{"formula": "the aqueous cleavage of the Sc-O bond of Sc(OH)F(H2O)-OSc(OH)2(H2O) (a cluster model of Sc2O3) by HCl", "case": "3 further explicit waters, etchant at 1 mol/L, its parts already together, a path on which the metal first binds the new group", "xc": "ωB97M-V/C-PCM//B3LYP-D4", "remark": "this method missed its lab check; includes the metal's uptake of water; the metal may hold too few waters; forms with a further bridge, which can be much lower, were left out", "Gibbs free energy of association of the separated reactants into the reactant complex at 25 °C [kJ mol⁻¹]": -158.0, "Gibbs free energy of the first intermediate (bond intact, new non-water ligand on the metal) relative to the separated reactants at 25 °C [kJ mol⁻¹]": -146.8, "free energy of the second transition state (2 hydrogen transfers) with respect to the isolated reactants at 25 °C [kJ mol⁻¹]": -90.4, "second-intermediate free energy referenced to the free reactants (bond not yet broken, entering group other than water bonded to the metal, 25 °C) [kJ mol⁻¹]": -100.1, "relative Gibbs energy of TS3 (Sc-O scission, 25 °C, separated reactants = 0) [kJ mol⁻¹]": -95.8, "Gibbs free energy change from the separated reactants to the product complex at 25 °C [kJ mol⁻¹]": -146.7}
{"formula": "L10 PtZn", "xc": "RPBE//rev-vdW-DF2", "remark": "not checked against measurements", "enthalpy of formation at 298 K (harmonic approximation) [eV per atom]": -0.552}
{"formula": "a-InGaZnO4 at a low density of 4.75 g/cm³", "case": "O atom (bonded to 2 In and 1 Ga; 1.75 Å from the defect) at interstitial H (charge -1; as a hydroxyl; nearest metals Zn at 2.3 Å, Ga at 2.3 Å, In at 2.6 Å, In at 2.8 Å and In at 2.8 Å)", "xc": "r²SCAN", "remark": "not checked against measurements; a learned potential made the glass; it may ionize in a larger cell; metals trap two of the electrons, and in HSE06 such forms are almost never as stable as charge +1; includes a lasting rearrangement of the glass; without the cell's charged background, about 0.2 eV higher per unit of positive charge; with the core hole its sign may differ", "initial-state O 1s core-level binding energy shift relative to the O average in the defect-free film [eV]": -0.23, "initial-state O 1s core-level shift (CLS) from the same atom's binding energy in the pristine structure [eV]": -0.04}
{"formula": "the bcc W(110) / 7 atomic planes of N-terminated rock-salt TiN(111) / bcc Mo(110) junction", "case": "listed from the bottom up, matched at 10:9:10 surface cells, strained by up to 1.1%, close-packed rows parallel", "xc": "r2SCAN + Landauer transport", "remark": "this method missed its lab check on sharp joins of pure metals; an idealized interface", "specific resistance (resistance × area) [fΩ m²]": 2.59, "mean electron reflectance for upward incidence from the lower W [%]": 66.4, "electron reflection coefficient R (mean), top Mo side incidence [%]": 75.9, "Landauer conductance per unit area [×10¹⁵ S/m²]": 0.2749}
{"formula": "amorphous HfO2 with 6.7 OH/nm²", "case": "reaction O-H* + SiMe2(nBu)(NMe2) → O-SiMe2(nBu)* + HNMe2 (SiMe2(nBu)(NMe2) = butyl(dimethylamino)dimethylsilane), 1.19 nm² cell, gas at 10 Pa", "xc": "transition-state theory on ωB97M-V//r2SCAN+rVV10", "remark": "r2SCAN+rVV10 missed its lab check on sticking probabilities; one patch of a glass that a learned potential made", "lg(k_rev/s⁻¹), T = 250 °C": -6.3, "log10 of the probability of reaction per gas-surface collision at 250 °C": -6.7}
{"formula": "single oxygen atom substituted into the rhodium lattice 1.8 Å beneath the (100) face", "case": "O relaxes off the site", "xc": "RPBE on rescaled rev-vdW-DF2 geometries", "remark": "the same calculation in rev-vdW-DF2 missed its lab check on pure metals; metastable, as the impurity lies over 1 eV lower away from the site", "formation energy of substitutional O on the Rh site relative to H2O(g) − H2(g) and Rh(s) [eV]": 3.99, "impurity segregation energy, E(this site) − E(same site type 3.7 Å deep) [eV]": 0.02}
{"formula": "V_O near the a-Al2O3/a-In3GaZn2O8 interface", "case": "5.4 Å into the amorphous In3GaZn2O8 from interface 1, at a site bonded to 3 In + 1 Zn", "xc": "TASK", "remark": "one site in one model; the glass itself may hold the carrier; a nearby site is lower; a lower state of another sort isn't counted; not converged with the cell's size; a lower structure may be missing; the same calculation in HSE06 missed its lab check", "thermodynamic transition level ε(+2/0) relative to the valence band maximum of amorphous In3GaZn2O8 [eV]": 1.82}
{"formula": "the Σ41 (540)[001] symmetric tilt grain boundary in CsCl-type IrAl", "xc": "PBEsol", "remark": "not checked against measurements; a lower structure may exist; may depend on the cell's size", "grain-boundary energy, γGB [J m-2]": 1.230}